First-principles data

1. rhombohedral Co4Si3 (R-3): r2SCAN meta-GGA energy of formation -0.36 eV/atom
2. Ca2PtHgAs2 (Pmmn): r2SCAN meta-GGA energy of formation -0.95 eV/atom
3. NiCo3S4 (Cm): r2SCAN+rVV10 energy of formation -0.45 eV/atom
4. triclinic BaCrHfO6 (P-1): r2SCAN meta-GGA energy of formation -2.93 eV/atom
5. eta-carbide-type Ti4Cu2O: r2SCAN meta-GGA energy of formation -0.97 eV/atom
6. monoclinic WSbO5 (Cc): r2SCAN+rVV10 energy of formation -1.98 eV/atom
7. tetragonal Mn4GeSe2 (I4/mmm): r2SCANh energy of formation -0.66 eV/atom
8. cubic Pt3Hg2Se2 (I2_13): r2SCAN meta-GGA energy of formation -0.14 eV/atom
9. Gd2NbO5 (Pnma): r2SCAN meta-GGA energy of formation -3.36 eV/atom
10. MnInO(AsO4) (P1): r2SCAN+U+rVV10 energy of formation -1.80 eV/atom
11. monoclinic InGa3O6 (P2_1/c): r2SCAN meta-GGA energy of formation -2.01 eV/atom
12. triclinic FeP3N6 (P-1): r2SCAN+rVV10 energy of formation -0.43 eV/atom
13. ilmenite-type CaPbO3 (R-3): r2SCAN+rVV10 energy of formation -2.02 eV/atom
14. hexagonal Co3Pt (P-6m2): r2SCAN meta-GGA energy of formation 0.01 eV/atom
15. hexagonal In3As5F12 (P6_3mc): r2SCAN+rVV10 energy of formation -2.01 eV/atom
16. trigonal Ni2NbSi (P-3m1): r2SCAN meta-GGA energy of formation -0.55 eV/atom
17. rhombohedral CoSbO3 (R-3): r2SCAN+U+rVV10 energy of formation -1.44 eV/atom
18. Hg2GeTe4 (I-4): r2SCAN+rVV10 energy of formation -0.13 eV/atom
19. orthorhombic RbPaS3 (Pnma): HSEsol energy of formation -1.72 eV/atom
20. Ag2HfO3 (P212121): r2SCAN meta-GGA energy of formation -1.94 eV/atom
21. monoclinic Al2SnO4 (P2_1/c), spin polarisation off: r2SCAN+rVV10 energy of formation -2.79 eV/atom
22. rhombohedral Mo3GaC2 (R-3m): r2SCAN meta-GGA energy of formation 0.02 eV/atom
23. monoclinic AuBO3 (C2), spin polarisation off: r2SCAN meta-GGA energy of formation -1.16 eV/atom
24. monoclinic RbTlFeCrVO5(PO4) (C2/m): r2SCAN+U energy of formation -2.19 eV/atom